Simulation summary

ordered TiTa₀.₅Nb₂.₅ in I4/mmm was studied in r²SCAN, where its electrons per atom (filled shells, Ti 3d) equals 2.8, its band centre from the Fermi level (filled shells, Ti 3d) equals -1.25 eV, its electrons per atom (filled shells, Ta 5d) equals 4.0, its band centre from the Fermi level (filled shells, Ta 5d) equals -1.63 eV, its electrons per atom (filled shells, Nb 4d) equals 4.3 and its band centre from the Fermi level (filled shells, Nb 4d) equals -1.64 eV.

Within r²SCAN, CaIn in Pm-3m is found to have a permittivity at 633 nm (ε1) of -12 and a permittivity at 633 nm (ε2) of 12.